Task: estimate the r2SCAN+rVV10 result for LaSrAsS [R3m].
Answer: cell volume per atom 28.7 Å3/atom

Q: What does r2SCAN+D4 give for Y2Cu2O2(OH)SeS [R3m]?
A: The cell volume per atom is 14.6 Å3/atom.

Task: estimate the r2SCAN+rVV10 result for magnesium indium telluride (MgIn4Te4) [P-3m1].
Answer: shear modulus μ 22 GPa and elastic modulus (E) 57 GPa

Q: What does DFT-r2SCAN give for PbSi3C4 [P-43m]?
A: The calculated energy band gap is 2.38 eV.

Q: What does DFT-r2SCAN give for the spinel Ti2LiO4 (1 0 0) surface [Fd-3m]?
A: The E_vac − E_F is 2.58 eV.

Q: What does DFT-r2SCAN give for Ag2MgGeO4 [I-4]?
A: The density ρ is 5.70 g/cm3, the decomposition energy ΔE_d (compound minus competing phases) is 42 meV per atom and the atomisation energy per atom is 4.32 eV per atom.

Q: What does DFT-r2SCAN give for a dilute O dopant in scandium copper carbide (Sc2CuC) [P4/nmm]?
A: The solution energy of O on the C site is -7.43 eV, the solution energy of O on the C site at saturation is -0.58 eV and the relaxation volume of O on the C site is -4.0 Å^3.

Task: estimate the DFT-r2SCAN result for a (1 1 0) slab of PdSn2 intermetallic [P4/mbm].
Answer: surface energy per unit area 0.67 J/m²

Q: What does r2SCAN+rVV10 give for a (11-20) slab of sodium molybdenum arsenide (NaMoAs2) [P-6m2]?
A: The E_vac − E_F is 3.15 eV.

Q: What does DFT-HSE06 give for cesium potassium barium oxide (Cs2K2Ba5O7) [P-3m1]?
A: The calculated minimum vertical gap between the valence and conduction bands is 2.79 eV and the calculated E_g^SOC is 2.42 eV.

Q: What does r2SCAN+rVV10 give for LiSrCaAlO4 [P21]?
A: The shear modulus μ is 42 GPa and the elastic modulus (E) is 111 GPa.

Q: What does r2SCAN+rVV10 give for Cs2MgS3 [P-1]?
A: The net spin moment is 0.00 μB/atom.

Q: What does DFT-r2SCAN give for Ba3O7Te2 [C2/c]?
A: The formation energy is -2.19 eV per atom.

Task: estimate the r2SCAN+U+rVV10 result for a (0001) slab of cesium copper oxide (CsCu5O3) [R-3m].
Answer: surface energy per unit area 0.38 J/m²

Task: estimate the DFT-r2SCAN result for NaRh5P3 [Pnma].
Answer: formation energy -0.78 eV per atom

Task: estimate the DFT-r2SCAN result for NaCuAl2Si [I4/mmm].
Answer: calculated energy band gap 0.00 eV

Q: What does DFT-r2SCAN give for Fe42WGe13As2 [I4mm]?
A: The formation energy is -0.05 eV per atom.

Task: estimate the DFT-HSE06 result for zinc-blende ZnO.
Answer: formation energy -1.53 eV per atom
When ZnO (zincite, P63mc) is measured, the formation enthalpy is -348.28 kJ/mol, or -1.8048 eV/atom (298 K).

Task: estimate the DFT-HSE06 result for ordered NaMo3Se1.5S1.5 [P-3].
Answer: calculated energy band gap 0.33 eV

Task: estimate the DFT-r2SCAN result for iridium indium telluride (Ir3In6Te) [Fmm2].
Answer: cell volume per atom 21.0 Å3/atom

Task: estimate the r2SCAN+U result for calcium copper palladium oxide (Ca7Cu16PdO32) [P2] (remark: the magnetic order is undecided).
Answer: largest site-resolved magnetic moment 0.43 μ_B, magnetization 0.02 T, absolute DOS spin polarization at E_F 27 % and energy advantage of parallel spin alignment over the best alternative arrangement 2 meV per magnetic atom

Q: What does DFT-r2SCAN give for Ni8Si8HTe8 [R3m]?
A: The formation energy is -0.12 eV per atom.

Q: What does DFT-r2SCAN give for the ordered CoGe0.5Si0.5 (1 0 -1) surface [P21] (no spin)?
A: The E_vac − E_F is 4.98 eV.

Task: estimate the DFT-r2SCAN result for thorium copper arsenide (ThCu2As2) [P-3m1].
Answer: net spin moment 0.00 μB/atom

Q: What does DFT-r2SCAN give for MgLaCaPN4 [I-4]?
A: The formation energy is -1.20 eV per atom.

Task: estimate the DFT-r2SCAN result for a (3 1 0) slab of calcium vanadium oxide (Ca3V2O8) [C2/m].
Answer: surface energy per unit area 0.72 J/m²

Q: What does DFT-r2SCAN give for Ti6C5Sb [P63/mmc]?
A: The formation energy is -0.91 eV per atom.

Task: estimate the DFT-r2SCAN result for TiNiSi-type OsNbSi.
Answer: formation energy -0.63 eV per atom

Q: What does DFT-r2SCAN give for gadolinium titanium tantalum oxide (GdTiTaO6) [Pna21]?
A: The shear modulus μ is 97 GPa and the elastic modulus (E) is 250 GPa.

Q: What does DFT-HSE06 give for Pd6AsS [P21/m]?
A: The cell volume per atom is 15.3 Å3/atom.

Q: What does the RPA on formation and cohesion (on r2SCAN's orbitals) give for titanium nitride (Ti7N8) [Fm-3m] (remark: from hcp Ti)?
A: The energy of formation from the elements within the RPA is -1.62 eV per atom.

Q: What does r2SCAN+U give for La15Cu16AlO48 [Cm]?
A: The cell volume per atom is 11.5 Å3/atom.